Calculated properties

HfO2(-111) (monoclinic, hydroxylated, 2.3 terminal OH nm⁻² + 2.3 bridging OH nm⁻²), Cl atom (bonded to Sn; one of 2 alike) of intact adsorbed SnCl4, surface coverage 0.76 nm⁻² | PBEsol ΔSCF on r²SCAN+rVV10 geometries (remark: its lab check passed, but had no case like this; a bond of the surface opens) | Cl 2p3/2 core-level binding energy (CLBE, from the surface's pre-adsorption vacuum level, aligned to one measured peak): 203.90 eV
SiO2 (amorphous, surface OH: 4.1 nm⁻²), band of the bend of OH bonded to Si (the highest in wavenumber of 3 such; one mode per cell) at the reacting site before the step O-H* + SiMe3(OEt) → O-SiMe2(OEt)* + CH4, cell area 1.5 nm² | PBEsol (remark: not checked against measurements; one small patch, and a learned potential made the glass) | per-cell infrared absorption intensity for light polarized normal to the surface: 21 km/mol
Cu/Ru(0001) (single Cu adatom, 0.25 ML N) | transition-state theory on PBEsol (remark: not checked against measurements; the added element's arrangement is assumed; the prefactor is assumed, and may be tenfold off) | surface-diffusion hop rate per path, lowest-barrier direction, 25 °C: 1.2e+10 s⁻¹ | surface-diffusion hop rate per path, lowest-barrier direction, 100 °C: 5.4e+10 s⁻¹ | surface-diffusion hop rate per path, lowest-barrier direction, 250 °C: 3.1e+11 s⁻¹
fluorinated β-Ga2O3(010) with 11.6 F/nm², ligand transfer F* + SiCl4 → Cl* + SiFCl3, which hands Cl to a top Ga atom (originally bonded to 3 F and 2 O), 1.37 nm² surface cell | RPBE//r²SCAN+rVV10 (remark: not checked against measurements; the surface is metastable, as it has a lower form) | most strongly bound state energy found, relative to the isolated reactants: -0.29 eV
hydroxylated anatase TiO2(001), with 4.7 terminal OH per nm², Ti atom (in C4H11O3Ti; bonded to 3 O, and to 2 O of the surface) of the adsorbed product of the step O-Ti(OEt)3* + H2O → O-Ti(OH)(OEt)2* + EtOH (earlier: Ti(OEt)4 monomer binds at O-H and loses OEt as EtOH), coverage 0.78 per nm² | HSE06 ΔSCF on r²SCAN+rVV10 geometries (remark: its lab check passed, but had no case like this; the real surface's full reconstruction is left out; the product may have lower forms; less sure for a transition metal in a compound) | titanium 2p3/2 core-electron binding energy shift (ΔCEBE) from the same level in the substrate: -0.81 eV
chlorinated α-Al2O3(0001) surface holding 5.1 bridging OH and 5.1 terminal Cl per nm², C atom (in C4H10AlO; bonded to H, O and 2 C) of the adsorbed product of the step O-H* + AlMe2(OiPr) → O-AlMe(OiPr)* + CH4, surface coverage 0.73 nm⁻² | PBEsol ΔSCF on r²SCAN+rVV10 geometries (remark: its lab check passed, but had no case like this; the product may have lower forms) | C 1s core-level binding energy (CLBE, from the surface's pre-adsorption vacuum level, aligned to one measured peak): 292.86 eV
GaN, N-H pair (N_i–H_i), net magnetization 1 μB (q = +1), 0 μB (q = 0) | HISS (remark: such barriers missed their lab check, and real ones can be far lower) | height of the crossing point above the initial-state minimum in the configuration coordinate diagram, electron capture at q = +1: 0.51 eV | activation barrier for capture of an electron at charge +1, Marcus model: 0.28 eV | classical activation energy for hole capture at charge 0, from the CC diagram: 0.32 eV | Marcus barrier height for hole trapping at the defect with charge 0: 0.38 eV
NH3 on acac-precovered Mo(110) (1.7 acac/nm²), 1.75 nm² cell, acac: acetylacetonate | optB88-vdW//rev-vdW-DF2 (remark: the same calculation in rev-vdW-DF2 missed its lab check on clean surfaces; the search may have missed a lower arrangement of the layer) | adsorption energy E_ads (negative = bound): -0.93 eV